Calculated properties

crystal, case, theory, remark, C_Q(¹⁷O) [MHz]
a-InGaZnO4 model prepared by cooling at 3 K/ps, "O atom (bonded to 1 In, 1 Ga and 1 Zn at 1.84 to 2.07 Å), melt-quench model no. 2, without defects", LAK on r²SCAN geometries, such values missed their lab check; a learned potential made the glass, 3.97